According to HISS, oxygen vacancy with incorporated hydrogen near the interface between amorphous Al2O3 and the amorphous SiO2 beneath it (d_int = 2.6 Å (in a-Al2O3, from interface #1)) (remark: one site in one model; includes a wider rearrangement of the stack; an unsure charge correction; the same calculation in HSE06 missed its lab check) has a trap energy ET − EV for the +1/-1 transition, with respect to the a-Al2O3 valence band of 5.46 eV.